| Compound | System | Functional | Remark | Result |
|---|---|---|---|---|
| gaseous Ir(thd) | name: (2,2,6,6-tetramethyl-3,5-heptanedionato)iridium | ωB97M-V//ωB97X-D3(BJ) | a ground state's spin is unsure | Ir 5d contribution to the orbital occupied by the extra electron at the optimized anion geometry 60 %; Ir 6s contribution to the orbital occupied by the extra electron at the optimized anion geometry 19 %; O 2p contribution to the orbital occupied by the extra electron at the optimized anion geometry 10 %; share of the attached electron's orbital in the relaxed anion not accounted for by the isolated atoms' occupied shells 8 %; rms radius of the added electron's orbital at the anion equilibrium geometry 1.6 angstrom |
| gaseous Ir(C2H4)(CO) | name: carbonyl(ethylene)iridium | ωB97M-V//ωB97X-D3(BJ) | - | Ir 5d contribution to the orbital occupied by the extra electron at the optimized anion geometry 71 %; Ir 6s contribution to the orbital occupied by the extra electron at the optimized anion geometry 24 %; rms radius of the added electron's orbital at the anion equilibrium geometry 1.4 angstrom |